Calculated properties

- AgIn3Se5 (space group C222_1), neutral Ag vacancy, silver-rich environment: r²SCAN+rVV10 formation energy 0.88 eV